When In6CrO12 (R-3) is calculated with GGA-PBE (remark: doubtful: it includes the strain energy of another functional's geometry), the E_form is -1.4 eV atom⁻¹. When Lu₂TaNbO₈ (P2, monoclinic) is calculated with MACE-MPA-0+D3(BJ) (machine-learned potential), the E_form is -3.4 eV atom⁻¹. When TlInP2 (R3m) is calculated with GGA-PBEsol, the E_form is 0.0 eV atom⁻¹. When SbBN₂ (Cm, monoclinic) is calculated with r²SCAN+rVV10 (remark: doubtful: it includes the strain energy of another functional's geometry), the E_form is -0.1 eV atom⁻¹. When Fe₅Rh₄Co (P4/m, tetragonal) is calculated with AM05 (remark: doubtful: it includes the strain energy of another functional's geometry), the E_form is 0.0 eV atom⁻¹. We ran GGA-PBE on YCrO₃ (R3̄c, rhombohedral) and found that its E_form is -2.8 eV atom⁻¹. When Li₂Ca₂Mg₂O₅ (P3̄m1, trigonal) is calculated with MACE-MPA-0 (machine-learned potential), the E_form is -2.6 eV atom⁻¹. We ran revPBE+D3(BJ) on In₂Ga₂Sb₃As (Pmm2, orthorhombic) (remark: doubtful: it includes the strain energy of another functional's geometry) and found that its E_form is -0.1 eV atom⁻¹.